With DFT (r2SCAN), we obtain for ScGe2TaO6 (space group Fm-3m) (at 3 GPa) a conduction-band effective mass of 0.30 mₑ.

With DFT (PBE), we obtain for a nanosheet of NiClI a magnetic moment per atom of 0.66 μB per atom.

With DFT (PBE), we obtain for ZrTiSiGe (space group Pmm2) a mean atomic volume of 17.3 Å³/atom.

Calculations on LuAl3O6 (space group R3) (-0.8% uniaxial strain along [1-100]) with DFT (r2SCAN) (remark: doubtful) yield a hole conductivity effective mass (directional harmonic mean) of 2.454 mₑ.

Calculations on MgZn2O3 (space group Imm2) (+2% uniaxial strain along [010], other dimensions held) with DFT (PBE) yield a conduction-band effective mass of 0.22 mₑ.

Calculations on MoO2 (molybdenum(IV) oxide) (space group Fm-3m) with DFT-LDA (remark: doubtful: it includes the strain energy of another functional's geometry) yield a ΔE relative to Fd-3m of -110.7 meV atom⁻¹.

With DFT (PBE), we obtain for BiLuO3 (space group P3m1) a mean atomic volume of 14.3 Å³/atom.

Calculations on Pb8S3Se5 (space group Pmm2) with DFT (PBEsol) yield a total energy with respect to the Pm-ordered phase of -1.183 meV atom⁻¹.

Calculations on Ti2GeSi3 (space group P2/c) (+3% biaxial strain in the (001) plane) with DFT (r2SCAN) yield a lattice parameter a of 4.983 angstrom, a cell parameter along the b axis of 8.577 angstrom, a length of lattice vector c of 4.930 angstrom, a crystallographic density Dx of 4.613 g/cm3, a mean nearest-neighbor separation of 2.561 angstrom and a shortest center-to-vertex distance in the Ti coordination polyhedron of 2.563 angstrom.

With PET-MAD-S 1.6 (machine-learned potential), we obtain for HfZr3Mo2N6 (space group P-3m1) a modulus of rigidity (Hill average) of 144.9 GPa, a modulus of elasticity (Hill average) of 365.8 GPa, an elastic stiffness coefficient c11 of 394.2 GPa, an elastic stiffness coefficient c12 of 135.9 GPa, an elastic stiffness coefficient c13 of 190.5 GPa and an elastic stiffness coefficient c33 of 529.4 GPa.

Calculations on TiSeTe (space group P6_3mc) (on the lattice of MoSeTe) with DFT-LDA yield a density of electronic states g(E) within roughly 0.2 eV on either side of the Fermi level of 0.878 states/eV per atom.

With MACE-MPA-0 (machine-learned potential), we obtain for MoCo2 (space group Fd-3m) (-0.75% uniaxial strain along [001]) an E(ε) − E(0) of 0.481 meV atom⁻¹ and an axial stress under uniaxial loading (tensile positive) of -1.705 GPa.